Calculated properties

Calculations on BaNi2Sn2O7 (I4/mmm, No. 139) with DFT (PBEsol) (remark: not the ground state) yield an elastic constant C13 of 90.90 GPa, an elastic constant C33 of 256.3 GPa, an elastic constant C44 of 66.33 GPa, a largest spin moment on one atom of 1.505 μB, a Poisson's ratio (Hill average) of 0.287 and a longitudinal speed of sound in a polycrystal of 6.114 km/s. With SCAN+rVV10, we obtain for CsBr (P63/mmc, No. 194) (wurtzite input cell) a volume of 59 Å³ per atom. Calculations on PbSnSSe (R3m, No. 160) (uniaxial strain ε = +0.8% along [1-100]) with DFT (r2SCAN) yield a lowest optical phonon at the zone centre (negative if imaginary) of 16.54 cm⁻¹. With DFT (PBEsol), we obtain for ZrIrAgIn (F-43m, No. 216) (at the lattice parameters of ZrIrCuIn) a density of states within about 0.2 eV of the Fermi level of 0.687 states/eV per atom and a mean Fermi velocity of 3.791 10⁵ m/s. With DFT (PBEsol), we obtain for Y2AlSi2 (Immm, No. 71) an electron-phonon coupling constant λ of 0.367 and an electrons' mean free path at 300 K of 7.304 nm. With PBEsol+DMFT, we obtain for CuRhAl2 (P4/mmm, No. 123) a largest lasting moment of a d shell in the paramagnet of 0.051 μB, a largest instantaneous moment of a d shell of 1.082 μB and a mass enhancement of the quasiparticles of 1.041. With PET-MAD-S 1.6+D3(BJ) (machine-learned potential), we obtain for Cs2K3NaH4Br2 (Amm2) a lowest optical phonon at the zone centre (negative if imaginary) of 39.07 cm⁻¹. With r2SCAN+D3(BJ)-ATM, we obtain for MgSiO3 (R32, No. 155) a theoretical smallest direct gap of 6.437 eV. Experiment gives MgSiO3 (enstatite, Pbca) a band gap of 8.8 eV (300 K, normal-incidence specular reflectance). Calculations on Cs2TaNbO6 (R3m, No. 160) with TASK yield a theoretical smallest direct gap of 3.803 eV. With PET-OMat-S+D3(BJ) (machine-learned potential), we obtain for Cs2SnCl5Br (I4mm, No. 107) a shear modulus (Hill average) of 5.91 GPa, a Young's modulus (Hill average) of 15.11 GPa, an elastic constant C11 of 20.41 GPa, an elastic constant C12 of 5.49 GPa, an elastic constant C13 of 8.68 GPa and an elastic constant C33 of 15.88 GPa. Calculations on Ti2CuAl3 (R-3m, No. 166) with DFT (PBEsol) yield a formation energy of -0.4 eV per atom. Calculations on Ti2RhCuAl2 (P-6m2, No. 187) with hybrid DFT (HSE06) yield a theoretical band gap of 0.0 eV.